First-principles data

Calculations on Au6Zn12Sn (R-3m) with DFT-r2SCAN yield a states at Fermi level with spin-orbit coupling of 0.26 per eV per atom.

Calculations on Ba2Pt5Au5 (Pmmm) with DFT-r2SCAN yield a states at Fermi level with spin-orbit coupling of 0.45 per eV per atom.

Calculations on La2Pt3AgSi4 (P-4m2) with DFT-r2SCAN yield a states at Fermi level with spin-orbit coupling of 0.42 per eV per atom.

Calculations on ScTaGe (P4/nmm) with DFT-r2SCAN yield a states at Fermi level with spin-orbit coupling of 0.46 per eV per atom.

Calculations on SrYIrO6 (P-31c) with DFT-r2SCAN yield a states at Fermi level with spin-orbit coupling of 0.56 per eV per atom.

Calculations on HgBiSb (C2/m) with r2SCAN+rVV10 yield a states at Fermi level with spin-orbit coupling of 0.29 per eV per atom.

With DFT-r2SCAN, we obtain for Zn2Pt2O7 (Fd-3m) a states at Fermi level with spin-orbit coupling of 0.63 per eV per atom and a cohesive energy with spin-orbit coupling of 3.86 eV/atom.

Calculations on Zr3NiIr2Zn2In (Amm2) with DFT-r2SCAN yield a states at Fermi level with spin-orbit coupling of 0.58 per eV per atom.

With DFT-r2SCAN, we obtain for YCo6Sn6 (Immm) a states at Fermi level with spin-orbit coupling of 0.51 per eV per atom.

With DFT-r2SCAN, we obtain for HfZrZn2Al (Amm2) a states at Fermi level with spin-orbit coupling of 0.41 per eV per atom and a cohesive energy with spin-orbit coupling of 4.01 eV/atom.

With DFT-r2SCAN, we obtain for Th3NbN6 (Cmc21) a states at Fermi level with spin-orbit coupling of 0.54 per eV per atom.

With r2SCAN+rVV10, we obtain for Bi3Se4 (C2/m) a states at Fermi level with spin-orbit coupling of 0.42 per eV per atom.

With DFT-r2SCAN, we obtain for K3NaHg2F9 (P-3m1) a states at Fermi level with spin-orbit coupling of 0.17 per eV per atom.

With DFT-r2SCAN, we obtain for Sr2PdPt4Al3 (P-4m2) a states at Fermi level with spin-orbit coupling of 0.44 per eV per atom.

With DFT-r2SCAN, we obtain for ScCoPtAl (F-43m) a states at Fermi level with spin-orbit coupling of 0.26 per eV per atom and a cohesive energy with spin-orbit coupling of 5.24 eV/atom.

With DFT-r2SCAN, we obtain for Sc3HfCu2 (P4mm) a states at Fermi level with spin-orbit coupling of 0.94 per eV per atom and a cohesive energy with spin-orbit coupling of 4.41 eV/atom.

Calculations on La2YAu2Zn2Si4 (Immm) with DFT-r2SCAN yield a states at Fermi level with spin-orbit coupling of 0.38 per eV per atom.

With DFT-r2SCAN, we obtain for BiCrS2 (R-3m) a states at Fermi level with spin-orbit coupling of 0.15 per eV per atom.

With DFT-r2SCAN, we obtain for Sr2NiSn6 (Amm2) a states at Fermi level with spin-orbit coupling of 0.39 per eV per atom.

With DFT-r2SCAN, we obtain for Ba5NiAu (C2/c) a states at Fermi level with spin-orbit coupling of 0.61 per eV per atom.

With DFT-r2SCAN, we obtain for Sr3Au4In (Immm) a states at Fermi level with spin-orbit coupling of 0.47 per eV per atom.

With DFT-r2SCAN, we obtain for Pd5SnTe (P4/mmm) a states at Fermi level with spin-orbit coupling of 0.64 per eV per atom.

Calculations on Ni2CuSn4 (R-3m) with DFT-r2SCAN yield a states at Fermi level with spin-orbit coupling of 0.33 per eV per atom.

Calculations on Mn2PdPt9 (P4/mmm) with DFT-r2SCAN yield a states at Fermi level with spin-orbit coupling of 0.82 per eV per atom.

With DFT-r2SCAN, we obtain for Mg8Ag6Sn (R-3) a states at Fermi level with spin-orbit coupling of 0.36 per eV per atom.

Calculations on Y2NiPt (P21/m) with DFT-r2SCAN yield a states at Fermi level with spin-orbit coupling of 0.65 per eV per atom and a cohesive energy with spin-orbit coupling of 5.30 eV/atom.

With DFT-r2SCAN, we obtain for HfZrZn2Ga (Amm2) a states at Fermi level with spin-orbit coupling of 0.40 per eV per atom.

With DFT-r2SCAN, we obtain for HfPt5Zn2 (I4/mmm) a states at Fermi level with spin-orbit coupling of 0.36 per eV per atom and a cohesive energy with spin-orbit coupling of 5.17 eV/atom.

Measurements on Ta (Im-3m) find a cohesive energy of 186.9 kcal/mol. With DFT-r2SCAN, we obtain for Ta (P-421m) a states at Fermi level with spin-orbit coupling of 0.71 per eV per atom and a cohesive energy with spin-orbit coupling of 7.53 eV/atom.

With DFT-r2SCAN, we obtain for Nb3W3Mo2 (Immm) a states at Fermi level with spin-orbit coupling of 0.45 per eV per atom.

Calculations on Y5Pd2Te2 (Cmce) with r2SCAN+rVV10 yield a states at Fermi level with spin-orbit coupling of 0.84 per eV per atom.

With DFT-r2SCAN, we obtain for YbMgGa4 (P-6m2) a states at Fermi level with spin-orbit coupling of 0.27 per eV per atom.